Calculated properties

We ran r2SCAN on Co9Ga8Sb2 [P-1] and found that its highest magnetic moment on any atom is 0.96 μ_B, its saturation magnetic polarisation J_s is 0.28 T, its magnitude of the spin polarisation P at the Fermi energy is 16 % and its energy of the lowest non-ferromagnetic order relative to the ferromagnetic state is 7 meV per magnetic atom. We ran r2SCAN on AlTcTi2 [#123] and found that its ΔH_f is -0.57 eV/atom. When Be2Ge2As3P [#5] is calculated with derived from HSE06, and from the study of doping limits (r2SCAN, against HSE06's band edges), the width of the Fermi-level window between the doping limits is 1.54 eV. We ran r2SCAN on the (011) face of SnLu2O [#63] and found that its E_surf is 0.97 J/m^2. When Hf3Ca2Ge4 [#62] is calculated with r2SCAN, the elastic shear modulus is 54 GPa and the Young modulus is 134 GPa. We ran r2SCAN+rVV10 on In6As2Se5S [#1] and found that its B_0 is 33 GPa. When α-Bi2O3 is calculated with r2SCAN, the high-frequency dielectric constant ε_∞ (r2SCAN) is 5.92. When MgZr3C2N2 [R-3m] is calculated with r2SCAN, the elastic shear modulus is 146 GPa and the Young modulus is 354 GPa. We ran r2SCAN+rVV10 on PbW6Ta13 [#139] and found that its ΔH_f is -0.04 eV/atom. When Al3Rb6H4F11 [#47] is calculated with r2SCAN, the B_0 is 27 GPa. We ran r2SCAN on InPt2Ba5 [#140] and found that its V/N is 37.6 A^3/atom. When SiAs4Te7 [P-3m1] is calculated with r2SCAN+D4, the V/N is 27.5 A^3/atom. We ran HSE06 on HfFeTe [#216] and found that its calculated smallest direct band-gap energy E_g,dir is 2.36 eV and its calculated E_g (with SOC) is 1.82 eV. We ran r2SCAN+rVV10 on hexagonal GaYO3 [#185] and found that its B_0 is 178 GPa. When In9RhTe8 [R-3] is calculated with r2SCAN+rVV10, the elastic shear modulus is 16 GPa and the Young modulus is 42 GPa. When TiNbMoAl3Si3 [Fdd2] is calculated with r2SCAN, the V/N is 14.9 A^3/atom. We ran r2SCAN on a neutral Ir monovacancy (V_Ir) in Ir2Ba [#213] (Ir-rich) and found that its formation energy E_f is 2.73 eV. As measured, InTi2N (P63/mmc) has a density of 6.54 g/cm³ (hexagonal, X-ray density). We ran r2SCAN on InTi2N MAX phase and found that its theoretical density is 6.52 g/cm³, its energy above the convex hull of competing phases is -52 meV/atom, its crystal binding energy relative to isolated atoms is 5.35 eV/atom and its density of states at the Fermi level is 0.56 per eV per atom. When PdCa2C6 [#164] is calculated with r2SCAN, the B_0 is 109 GPa. When Co2Si [Pnma] is calculated with r2SCAN, the magnetic moment per atom is 0.51 μB per atom. In experiments on CaO2 (C11, I4/mmm), the formation enthalpy is -2.255 eV/atom (298.15 K). When CaO2 [#15] is calculated with HSE06, the ΔH_f is -1.99 eV/atom. When the (20-1) face of V5S8 [#12] is calculated with r2SCAN, the E_surf is 0.23 J/m^2. When the (11-20) face of Al5Cu3Ni4MnTi [#160] is calculated with r2SCAN (remark: on (11−20), N next to Cu and Ti, H to Ni and Ti), the r2SCAN energy of NH3 fragments coadsorbed on neighboring sites is -1.40 eV. When NaLi3Cd2In4S10 [P21] is calculated with HSE06, the calculated smallest direct band-gap energy E_g,dir is 3.04 eV and the calculated E_g (with SOC) is 3.01 eV. We ran r2SCAN on Fe7Mn2Si3 [#2] and found that its ΔH_f is -0.18 eV/atom. We ran r2SCAN on CsBaBi2Nb3O12 [R32] and found that its magnetic moment per atom is 0.00 μB per atom. We ran r2SCAN on KCuZnTiSe3S [Ama2] and found that its ΔH_f is -1.08 eV/atom. We ran r2SCAN on ZnSrSi [#187] and found that its V/N is 23.9 A^3/atom. When Mn8Ca3SrO16 [#31] is calculated with r2SCAN+U, the theoretical density is 4.84 g/cm³ and the energy above the convex hull of competing phases is 52 meV/atom. We ran r2SCAN+rVV10 on the (201) face of PaOBr3 [#12] and found that its E_surf is 0.13 J/m^2. When CoMnTi2 [#225] is calculated with r2SCAN, the ΔH_f is -0.27 eV/atom. When NbS2Br2 [#12] is calculated with r2SCAN, the theoretical density is 4.06 g/cm³, the energy above the convex hull of competing phases is -38 meV/atom and the crystal binding energy relative to isolated atoms is 4.01 eV/atom.